Within r2SCAN meta-GGA, a free-standing 1.2 nm diameter [100] nanowire of TaP (I41md, no. 109) (24 atoms per repeat, as Ta12P12) (remark: magnetic here, unlike the bulk, perhaps spuriously; not relaxed again in its lowest spin state) is found to have a mean change in bond length on relaxing from the ideal cut of -0.9 % and a largest distance between nuclei across the wire of 11.6 Å.